Within ωB97X-D3(BJ), gaseous NbS2 (name: niobium disulfide) is found to have a harmonic frequency ω_1 (of 3 modes, lowest first) of 177 cm^-1, a harmonic frequency ω_2 (of 3 modes, lowest first) of 586 cm^-1 and a harmonic frequency ω_3 (of 3 modes, lowest first) of 591 cm^-1.
Within DFT (r2SCAN), interstitial F in wurtzite GaN (space group P63mc) (charge -1, C3v symmetry, local vibrational mode: the 2nd highest of 4 found about its light atoms, mostly of atoms other than the defect's F, 2-fold degenerate) (remark: further local modes may be missing) is found to have a harmonic vibrational wavenumber of 797 cm^-1.
Within rev-vdW-DF2, the band of the Si-H stretch of SiH2 bonded to C and Ge (2 modes per cell) at the reacting site after the step SiH3CH3(g) → SiH2CH3* + H* (at the two atoms of one dimer (bare Ge and bare Ge)) on H/Si(001)-(2×1) (fully covered apart from the reacting sites) (2.4 nm² cell) (remark: the product may have lower forms) is found to have an intensity-weighted mean harmonic frequency of 2115 cm^-1.
Within r2SCAN+rVV10, the band of the Si-H stretch of SiH3 bonded to Si (the lower in wavenumber of 2 such; one mode per cell) at the reacting site after the step Si2H6(g) → Si2H5* + H* (at neighbouring atoms of two dimers in one row (bare Ge and bare Ge)) on clean Ge(001)-2×1 (2.6 nm² cell) (remark: the product may have lower forms) is found to have an ω_harm of 2137 cm^-1, an anharmonic vibrational frequency in the Morse approximation of 2052 cm^-1 and a harmonic wavenumber with deuterium substituted for hydrogen of 1531 cm^-1.
Sc on Zr's site next to interstitial H in monoclinic ZrO2 (space group P21/c) (charge 0, C1 symmetry, local vibrational mode: the 3rd highest of 3, a bend or wag of H across its bond to O) was studied in PBEsol at r2SCAN's lattice (remark: may lie within the host's longitudinal optical band), where its harmonic vibrational wavenumber equals 850 cm^-1.
The band of the skeletal bend at C bonded to C and three F (mixed with the skeletal bend at Hf bonded to seven O; skeletal bend at C bonded to C and two O; the 4th highest in wavenumber of 4 such; one mode per cell) at the reacting site after the step OH* + CF3COOH → O2CCF3* + H2O on hydroxylated monoclinic HfO2(-111), with 2.3 terminal OH and 2.3 bridging OH per nm² (1.3 nm² cell) was studied in r2SCAN+rVV10 (remark: such values missed their lab check in r2SCAN+rVV10; the product may have lower forms), where its ω_harm equals 330 cm^-1 and its harmonic wavenumber with deuterium substituted for hydrogen equals 330 cm^-1.
The Be–C complex (Be_Ga–C_O) in monoclinic Ga2O3 (charge +3, at a 6-fold site of Ga and a 4-fold site of O, C1 but nearly Cs symmetry, local vibrational mode: the 2nd highest of 3) was studied in HSE06 at r2SCAN's lattice (remark: its lab check passed, but had no case like this), where its harmonic vibrational wavenumber equals 1323 cm^-1.
The band of the bend of NH bonded to Al and Hf (the higher in wavenumber of 2 such; one mode per cell) at the reacting site after the step N-H* + HfCl4 → N-HfCl3* + HCl on (10-10) surface of AlN with one NH2 group bonded to each outermost aluminum and one hydrogen atom to each outermost nitrogen (0.9 nm² cell) was studied in r2SCAN+rVV10 (remark: noisy force constants; the product may have lower forms), where its ω_harm equals 977 cm^-1.
Ge on Al's site next to interstitial H in α-Al2O3 (space group R-3c) (charge -1, C3 symmetry, local vibrational mode: the highest of 2, mainly a stretch of Ge-H) was studied in HSE06 at r2SCAN's lattice (remark: rough, as the stretch pulls hard on its neighbours), where its harmonic vibrational wavenumber equals 2591 cm^-1.
Within DFT-PBEsol, the band of the C-C stretch of CH3 bonded to C (mixed with the rock of CH3 bonded to C; 2 modes per cell) at the reacting site after the step O-H* + Mo(NtBu)2(NMe2)2 → O-Mo(NtBu)2(NMe2)* + HNMe2 on α-cristobalite SiO2(101) slab bearing 4.9 single silanols (≡Si-OH) per square nanometer of surface (1.6 nm² cell) (remark: such values missed their lab check in r2SCAN+rVV10; the product may have lower forms) is found to have an intensity-weighted mean harmonic frequency of 803 cm^-1.
gaseous In(OH2)⁺ (singlet, cation of: aquaindium) was studied in ωB97X-D3(BJ), where its harmonic frequency ω_1 (of 6 modes, lowest first) equals 218 cm^-1, its harmonic frequency ω_2 (of 6 modes, lowest first) equals 322 cm^-1, its harmonic frequency ω_3 (of 6 modes, lowest first) equals 417 cm^-1, its harmonic frequency ω_4 (of 6 modes, lowest first) equals 1650 cm^-1, its harmonic frequency ω_5 (of 6 modes, lowest first) equals 3795 cm^-1 and its harmonic frequency ω_6 (of 6 modes, lowest first) equals 3881 cm^-1.
Interstitial Si in 4H-SiC (space group P63mc) (4H polytype, charge 0, Cs symmetry, local vibrational mode: the 4th highest of 4 found about its light atoms, mostly of atoms other than the defect's Si, in a phonon gap) was studied in DFT (r2SCAN) (remark: its lab check passed, but had no case like this; further local modes may be missing), where its harmonic vibrational wavenumber equals 682 cm^-1 and its harmonic wavenumber for ²⁸Si → ³⁰Si isotopic substitution at the Si atom of the defect equals 681 cm^-1.
gaseous PH2Cl (name: chlorophosphine) was studied in ωB97X-D3(BJ), where its harmonic frequency ω_1 (of 6 modes, lowest first) equals 533 cm^-1, its harmonic frequency ω_2 (of 6 modes, lowest first) equals 865 cm^-1, its harmonic frequency ω_3 (of 6 modes, lowest first) equals 889 cm^-1, its harmonic frequency ω_4 (of 6 modes, lowest first) equals 1136 cm^-1, its harmonic frequency ω_5 (of 6 modes, lowest first) equals 2442 cm^-1 and its harmonic frequency ω_6 (of 6 modes, lowest first) equals 2450 cm^-1.
The band of the bend of CH bonded to three C (mixed with the motion of the slab's own bonds; 8 modes per cell) at the reacting site after the step C-H* + MoO2Cl2 → C-MoO2Cl* + HCl on H-passivated diamond(111) with a single H on each top-layer C (0.9 nm² cell) was studied in r2SCAN+rVV10 (remark: the product may have lower forms), where its intensity-weighted mean harmonic frequency equals 1293 cm^-1 and its harmonic wavenumber with deuterium substituted for hydrogen equals 1084 cm^-1.
Within ωB97X-D3(BJ), gaseous CoF2⁻ (triplet, anion of: cobalt difluoride) is found to have a harmonic frequency ω_1 (of 4 modes, lowest first) of 158 cm^-1, a harmonic frequency ω_2 (of 4 modes, lowest first) of 162 cm^-1, a harmonic frequency ω_3 (of 4 modes, lowest first) of 477 cm^-1 and a harmonic frequency ω_4 (of 4 modes, lowest first) of 607 cm^-1.
The Ga–O complex (Ga_Zn–O_i) in InGaZnO4 (space group P2/m, no. 10) (Ga and Zn ordered in rows, charge -1, C1 symmetry, local vibrational mode: the only one found about its light atoms) was studied in RPBE at r2SCAN's lattice (remark: its lab check passed, but had no case like this; further local modes may be missing), where its harmonic vibrational wavenumber equals 894 cm^-1.
Interstitial H in 2H-MoS2 (space group P63/mmc) (2H polytype, at the measured lattice, charge +1, C3v symmetry, local vibrational mode: the 2nd highest of 2, a bend or wag of H across its bond to S, 2-fold degenerate) was studied in DFT-PBEsol, where its harmonic vibrational wavenumber equals 504 cm^-1.
Within r2SCAN+rVV10, the band of the O-H stretch of OH bonded to three In (one mode per cell) at the reacting site before the step O-H* + MoO2Cl2 → O-MoO2Cl* + HCl on hydroxylated bixbyite In2O3(111), with 3.4 bridging OH per nm² (1.8 nm² cell) (remark: such values missed their lab check in r2SCAN+rVV10) is found to have an ω_harm of 3783 cm^-1, an anharmonic vibrational frequency in the Morse approximation of 3597 cm^-1 and a harmonic wavenumber with deuterium substituted for hydrogen of 2754 cm^-1.
The H–H complex (H_i–H_i) in cubic BAs (charge 0, C3v symmetry, local vibrational mode: the 2nd highest of 6, mainly a stretch of As-H) was studied in RPBE at r2SCAN's lattice (remark: the cell may be too small), where its harmonic vibrational frequency (64-site supercell, single k-point) equals 2041 cm^-1.
Within ωB97X-D3(BJ), gaseous SnF2Br⁺ (singlet, cation of: bromodifluorotin) is found to have a harmonic frequency ω_1 (of 6 modes, lowest first) of 98 cm^-1, a harmonic frequency ω_2 (of 6 modes, lowest first) of 134 cm^-1, a harmonic frequency ω_3 (of 6 modes, lowest first) of 168 cm^-1, a harmonic frequency ω_4 (of 6 modes, lowest first) of 323 cm^-1, a harmonic frequency ω_5 (of 6 modes, lowest first) of 725 cm^-1 and a harmonic frequency ω_6 (of 6 modes, lowest first) of 738 cm^-1.
The band of the Si-H stretch of SiH2 bonded to two Si (2 modes per cell) at the reacting site after the step Si2H6(g) → Si2H5* + H* (at the two atoms of one dimer (bare Si and bare Si)) on clean Si0.75Ge0.25(001)-2×1 (2.4 nm² cell) was studied in DFT-PBEsol (remark: the product may have lower forms), where its intensity-weighted mean harmonic frequency equals 2120 cm^-1.
Within DFT (r2SCAN), Al replacing La in hexagonal La2O3 (space group P-3m1, no. 164) (charge 0, C3 but nearly C3v symmetry, local vibrational mode: the 2nd highest of 3, mostly of atoms other than the defect's Al) (remark: its lab check passed, but had no case like this) is found to have a harmonic vibrational wavenumber of 661 cm^-1 and a ¹⁸O-labelled mode wavenumber in the harmonic approximation (label replacing one ¹⁶O at 1.81 Å from the Al of the defect) of 648 cm^-1.
Interstitial H in cubic Sc2O3 (space group Ia-3) (charge +1, C1 symmetry, local vibrational mode: the 2nd highest of 3, a bend or wag of H across its bond to O) was studied in RPBE at r2SCAN's lattice, where its harmonic vibrational wavenumber equals 1095 cm^-1.
gaseous AsOF⁺ (doublet, cation of: fluorooxoarsenic) was studied in ωB97X-D3(BJ), where its harmonic frequency ω_1 (of 3 modes, lowest first) equals 251 cm^-1, its harmonic frequency ω_2 (of 3 modes, lowest first) equals 784 cm^-1 and its harmonic frequency ω_3 (of 3 modes, lowest first) equals 829 cm^-1.